Simulation summary

crystal  system  method  remark  result
complex of one oxygen vacancy and 2 hydrogen atoms near the interface of Si4O5N2 on Si(001)  1.5 Å into the amorphous Si4O5N2 from interface 1  DFT-HSE06  one site in one model; a metastable level; the passivant doesn't stay bonded at the defect; its depth differs with its charge; this method missed its lab check  E(+2/+1) − E_V, with E_V of Si 0.90 eV
missing Si atom close to the HfO2/Si(001) heterointerface  4.6 Å into the Si from interface 2, the lower (001) face of Si against HfO2, at a site bonded to 4 Si  DFT-r2SCAN  one site in one model; a nearby site is lower; a lower state of another sort isn't counted; the defect moves or rebonds away from this site; not converged with the cell's size; the same calculation in HSE06 missed its lab check  E(0/-1) − E_V, with E_V of Si 0.62 eV
Ge on Si's site near the interface of HfO2/SiO2 on Si(001)  0.7 Å into the amorphous SiO2 from interface 2, the first interface of SiO2 with HfO2, at a site bonded to 4 O  HISS  one site in one model; includes a wider rearrangement of the stack; not converged with the cell's size; the same calculation in HSE06 missed its lab check  E(0/-2) − E_V, with E_V of Si 0.40 eV
a Si vacancy near the interface of Si3N4 on Si(111)  0.7 Å into the Si from interface 1, at a site bonded to 1 N + 3 Si  DFT-HSE06  one site in one model; one charge is only metastable; a nearby site is lower; a lower state of another sort isn't counted; this method missed its lab check  E(-1/-2) − E_V, with E_V of Si 1.30 eV; energy from the -1/-2 defect level up to the conduction band minimum of silicon -0.18 eV; (-1/-2) charge transition level above the VBM of amorphous Si3N4 2.79 eV; E_C − E_t (-1/-2, a-Si3N4) 1.65 eV